Simulation summary

| formula | space group | case | measured | method | result |
|---|---|---|---|---|---|
| Mo2 Ta1 W2 | R-3m | - | - | r²SCAN | cell volume per atom 16.1 Å3/atom |
| F1 La4 N1 O4 | P2/m | - | - | r²SCAN | theoretical density 6.39 g cm⁻³; decomposition energy ΔE_d (compound minus competing phases) 37 meV/atom; cohesive energy E_c 6.63 eV per atom |
| Ir6 O27 Pb10 | R3m | - | - | r²SCAN | total magnetic moment per atom 0.00 Bohr magnetons per atom |
| C4 In1 Sb2 Ta2 Ti4 | P3m1 | ISPIN = 1 | - | r²SCAN | ΔH_f -0.73 eV per atom |
| I1 O7 Se1 Tl1 | P-1 | - | - | r2SCAN+rVV10 | total magnetic moment per atom 0.00 Bohr magnetons per atom |
| Cu1 Li1 S3 Si1 | Cc | - | - | r2SCAN+rVV10 | theoretical density 2.99 g cm⁻³; decomposition energy ΔE_d (compound minus competing phases) 11 meV/atom; cohesive energy E_c 4.17 eV per atom |
| Eu1 S2 U1 | P4/nmm | - | - | r²SCAN | theoretical density 7.96 g cm⁻³; decomposition energy ΔE_d (compound minus competing phases) 42 meV/atom; cohesive energy E_c 5.45 eV per atom; D(E_F) 0.32 per eV per atom |
| Cs1 Ni6 Pd9 S2 | P-3 | - | - | r²SCAN | cell volume per atom 17.1 Å3/atom |
| Ir2Ga2Al | I4/mmm | - | - | r²SCAN | ΔH_f -0.54 eV per atom |
| Al1 Ni1 O7 Sm3 | P6_3 | - | - | r²SCAN | theoretical density 7.10 g cm⁻³; decomposition energy ΔE_d (compound minus competing phases) 36 meV/atom |
| Cs1 Ga1 Se3 | R-3 | - | - | r2SCAN+rVV10 | ΔH_f -0.89 eV per atom |
| Al6 F27 Rb1 Si2 | P6_3/mmc | - | - | r²SCAN | theoretical density 2.51 g cm⁻³; decomposition energy ΔE_d (compound minus competing phases) 33 meV/atom; cohesive energy E_c 5.22 eV per atom |
| Ni1 Sb4 Sn1 Zr10 | I422 | - | - | r²SCAN | modulus of elasticity in shear 57 GPa; E-modulus 148 GPa |
| Ge8 Pd21 Pt1 Te6(0 0 1) slab | Cm | - | - | r²SCAN | specific surface energy 0.38 J/m^2 |
| In2 N8 Si5 | Pmn2_1 | - | - | HSE06 | calculated direct band gap 1.25 eV; calculated E_g^SOC 0.45 eV |
| Cd1 Cu2 Se4 Si1 | I-42m | - | - | r²SCAN | electronic contribution to the dielectric constant from r2SCAN 8.51 |
| nickel orthosilicate spinel | - | V_O^{0} | - | r2SCAN+U | change in net magnetic moment per vacancy 0.00 μB |
| B1 Fe4 Sc1 | P6/mmm | - | - | r²SCAN | theoretical density 6.26 g cm⁻³; decomposition energy ΔE_d (compound minus competing phases) 87 meV/atom; cohesive energy E_c 4.99 eV per atom; D(E_F) 0.38 per eV per atom |
| Ga1 N4 Nb1 Si2 | P-6m2 | - | - | r²SCAN | theoretical density 4.95 g cm⁻³; cohesive energy E_c 5.70 eV per atom; D(E_F) 0.225 per eV per atom |
| Ge16 Ta7 W1(1 1 1) slab | P222 | - | - | r²SCAN | specific surface energy 1.15 J/m^2 |
| Ba1 K1 Mo1 O6 Sc1 | P4_2/mmc | - | - | r²SCAN | modulus of elasticity in shear 98 GPa; E-modulus 244 GPa |
| V4Se3S | P-6m2 | neutral V vacancy, V-rich | - | r²SCAN | E_f 1.40 eV |
| Ge1 Si1 Ti2 | P2_1/m | - | - | r²SCAN | theoretical density 5.32 g cm⁻³; decomposition energy ΔE_d (compound minus competing phases) 15 meV/atom; cohesive energy E_c 5.19 eV per atom; D(E_F) 0.24 per eV per atom |
| aluminium sulfide | C2/m | - | Al2S3 (P61): cohesive energy = 4.59 eV per atom (heats of formation); Al2S3 (wurtzite): density = 2550 kg/m³ | r²SCAN | theoretical density 2.65 g cm⁻³; decomposition energy ΔE_d (compound minus competing phases) 28 meV/atom; cohesive energy E_c 4.42 eV per atom |